Computed values

[PET-OMat-S (machine-learned potential)] TaWMoP3 (P3m1) (remark: without LO-TO splitting): highest Γ-point phonon frequency = 430 1/cm
[PBE] CoAuAl2 (Fm-3m) (remark: without LO-TO splitting): highest Γ-point phonon frequency = 283 1/cm
[PBEsol] Ta2WN3 (P-6m2) (remark: without LO-TO splitting): highest Γ-point phonon frequency = 587 1/cm
[SevenNet-0 (machine-learned potential)] TiNbMoRh (F-43m) (remark: without LO-TO splitting): highest Γ-point phonon frequency = 138 1/cm